DFT results

Formula; Case; Theory; Remark; Result
W_Ga-F complex near the a-Al2O3/a-InGaZnO4 interface; 2.4 Å into the a-InGaZnO4 from interface 1; HSE; "one site in one model; includes a wider rearrangement of the stack; not checked against measurements"; "E_bind of F (isolated-atom reference, positive = stable against loss of the atom), same charge +2 with and without the atom 5.43 eV; binding energy E_b referenced to an isolated F atom, positive for a bound state, for the Fermi level at the valence band maximum of amorphous InGaZnO4 2.57 eV; dissociation energy for release of a free F atom, E_F at midgap of a-InGaZnO4 3.88 eV; energy gain on capture of a free F atom (positive if bound), Fermi level at the a-InGaZnO4 conduction band minimum 5.19 eV"
Si-Si bond scission (Si cluster model: Si(SiH3)2(OH)-SiH3, etchant: HF + CH3COOH, solvent: water); associative reaction path, 1 M etchant as a preformed complex, 3 added explicit waters; r²SCAN-D4/SMD//B3LYP-D4; this method missed its lab check; "free energy of the pre-reaction complex with respect to the isolated reactants at 25 °C 17.2 kJ mol⁻¹; Gibbs energy of activation Δ‡G for TS1 measured from the isolated reactants (formation of the Si-F bond, 25 °C) 63.6 kJ mol⁻¹; Gibbs free energy of the intermediate (adduct) relative to the separated reactants at 25 °C 53.0 kJ mol⁻¹; Gibbs free energy of TS2 (Si–Si cleavage and H transfer) relative to the separated reactants at 25 °C 87.6 kJ mol⁻¹; ΔG of the product complex vs. separated reactants (25 °C) -71.8 kJ mol⁻¹"
the reaction Al(CH3)2* + TiCl4* → Al(CH3)2Cl* + TiCl3* on Al-terminated Al3Ti(110); -; rev-vdW-DF2; "this method puts whole depositions too far uphill; an adsorbate has partly split"; energy of reaction with all species adsorbed separately 0.46 eV
a-SiO2 with 4.1 OH/nm²; "etch step (*O)2SiF2 + HF(g) + HF(g) → (*O)SiF3 + *OH + HF(g) (HF breaking the Si-O back bond, with a second HF as the proton's relay; once the site has reacted with 1 HF), bonded neighbors of one Si in the initial state: F (1.57 Å), F (1.58 Å), O (1.59 Å), O (1.61 Å), lateral cell area 1.45 nm²"; transition-state theory on ωB97M-V//r²SCAN+rVV10; "r2SCAN+rVV10 missed its lab check on barriers; one patch of a glass that a learned potential made; one site of one small amorphous model; the surface is metastable, as it has a lower form"; "log10 of the kinetic constant in s⁻¹ for the adsorbed molecule passing over the barrier at 25 °C -10.0; log10 of the kinetic constant in s⁻¹ for the adsorbed molecule passing over the barrier at 250 °C -1.0; log10 of the kinetic constant in s⁻¹ for the adsorbed molecule passing over the barrier at 600 °C 3.8"